Th2C2Br (C2/m) by r²SCAN+rVV10 -> crystallographic density Dx 9.16 g/cm^3, E_compound − E_competing phases 14 meV/atom, crystal binding energy relative to isolated atoms 6.83 eV/atom, DOS(EF) 0.17 per eV per atom
Sc2BaOF6 (P4/mbm) by r2SCAN -> crystallographic density Dx 4.16 g/cm^3, crystal binding energy relative to isolated atoms 5.84 eV/atom
MnBaP (P4/nmm) by r2SCAN -> crystallographic density Dx 4.42 g/cm^3, E_compound − E_competing phases 37 meV/atom, crystal binding energy relative to isolated atoms 3.80 eV/atom, DOS(EF) 0.33 per eV per atom
Os3ReSi3As (R3) by r²SCAN+rVV10 -> crystallographic density Dx 13.60 g/cm^3, E_compound − E_competing phases 172 meV/atom, crystal binding energy relative to isolated atoms 6.59 eV/atom